First-principles data

crystal  method  remark  result
VSi2/O-terminated diamond (110) Schottky contact  r2SCAN  -  interface energy -2.12 J/m²
ScSb/ZnO (000-1) Schottky contact  r²SCAN with HSE06 band edges  this method failed its lab check  Schottky barrier height for electrons -0.04 eV; Schottky barrier height for holes 2.54 eV